RPBE ΔSCF on r2SCAN+rVV10 geometries predicts that an N atom (in C2H6N; bonded to 2 C, and to 2 W of the surface; one of 2 alike) of the adsorbed product of the step Ti(NMe2)3* → Ti(NMe2)2* + NMe2* (earlier: Ti(NMe2)4 dissociates at its bond to NMe2) on bare W(110) (coverage 0.88 per nm²) (remark: its lab check passed, but had no case like this; the product may have lower forms) has a N 1s BE (vs. E_F, one-point calibration to experiment) of 398.62 eV. r2SCAN on HSE06 geometries predicts that a S-for-O substitution neighboring interstitial Cu in baddeleyite-type hafnium(IV) oxide (charge +2, spin 1/2, on the O site with 3 Hf at a mean 2.08 Å, about C1 symmetry, nucleus: Cu with 3 O at 1.91 to 1.95 Å, 1 S at 2.25 Å and 2 Hf at 2.60 to 2.61 Å, part of the defect and with the most spin) (remark: transition-metal guests' couplings missed their lab check; the orbital term is left out, and may be large) has an axial hyperfine parameter b of copper-63 (A∥ = a_iso + 2b) of -196 MHz. PBE0-D3(BJ)/SMD//B3LYP-D4 gives Si–Si cleavage through NH₃-assisted water attack on SiH(SiH₃)F-SiH₃ (a molecular model of silicon) in aqueous solution (plus 3 explicit H2O, etchant conc. 1 M, proceeding associatively) (remark: this method missed its lab check) a largest free energy barrier at 25 °C measured from the reactants or any preceding minimum of 51.0 kJ mol⁻¹ and a log10 of the pseudo-first-order Eyring rate constant per bond in s⁻¹ at 25 °C and 1 mol/L etchant of 3.9. DD-r2SCAN predicts that a C-for-O substitution neighboring an Y-for-Zr substitution in monoclinic zirconium(IV) oxide in P2₁/c (energetically preferred configuration in each charge state) (remark: not checked against measurements) has a triple donor level (3+/2+) above E_v of 3.21 eV, a pressure coefficient of ε(+3/+2) − E_V of -83 meV/GPa and a d[E_C − ε(+3/+2)]/dP of 85 meV/GPa.